Computed values

* Mo₂Co (space group I4/mcm): r2SCAN-L mean density of states in a window of roughly ±0.2 eV centred on E_F 1.112 states/eV per atom
* Sr₂GaAl₇ (space group P4̄m2): HSE06 mean density of states in a window of roughly ±0.2 eV centred on E_F 0.176 states/eV per atom
* Ba₂IrZnO₆ (space group Fm3̄m): PBEsol (remark: not the ground state) mean density of states in a window of roughly ±0.2 eV centred on E_F 0.382 states/eV per atom, spin polarization P close to the Fermi level 36.09 %, G_Hill 60.76 GPa, modulus of elasticity (Hill average) 159.4 GPa, c11 197.2 GPa, c12 112.9 GPa
* HfNb₂Mo₃ (space group Amm2), same cell size and shape as TiNb₂Mo₃: HSE06 mean density of states in a window of roughly ±0.2 eV centred on E_F 0.726 states/eV per atom
* ZrNb2Mn (space group Immm): TM mean density of states in a window of roughly ±0.2 eV centred on E_F 0.787 states/eV per atom, mean Fermi velocity ⟨v_F⟩ 4.038 10⁵ m/s
* Zr₃TaC (space group Pm3̄m), same cell size and shape as Ti₃TaC: LDA mean density of states in a window of roughly ±0.2 eV centred on E_F 0.696 states/eV per atom
* VSiW (space group I4mm): HSE06 mean density of states in a window of roughly ±0.2 eV centred on E_F 0.649 states/eV per atom, mean Fermi velocity ⟨v_F⟩ 4.895 10⁵ m/s, G_Hill 101.7 GPa, modulus of elasticity (Hill average) 268.1 GPa, c11 351.9 GPa, c12 166.1 GPa
* trigonal BaSi₂, (112̄0)-plane biaxial strain: -0.75%: LDA mean density of states in a window of roughly ±0.2 eV centred on E_F 0.336 states/eV per atom, mean Fermi velocity ⟨v_F⟩ 5.744 10⁵ m/s, free-carrier plasma energy averaged over all directions 3.810 eV
* TaNbWMo (space group P4mm): r2SCAN+SOC mean density of states in a window of roughly ±0.2 eV centred on E_F 0.641 states/eV per atom, mean Fermi velocity ⟨v_F⟩ 6.775 10⁵ m/s
* CuO (space group P42/mmc), -0.8% uniaxial strain along [100]: rSCAN mean density of states in a window of roughly ±0.2 eV centred on E_F 0.553 states/eV per atom, mean Fermi velocity ⟨v_F⟩ 2.966 10⁵ m/s
* ZrVNiSi3 (space group Amm2): HSE06 mean density of states in a window of roughly ±0.2 eV centred on E_F 0.332 states/eV per atom
* Sc₂SbSe (space group P4/mmm), same cell size and shape as In₂SbSe: HSE06 mean density of states in a window of roughly ±0.2 eV centred on E_F 0.451 states/eV per atom, mean Fermi velocity ⟨v_F⟩ 5.628 10⁵ m/s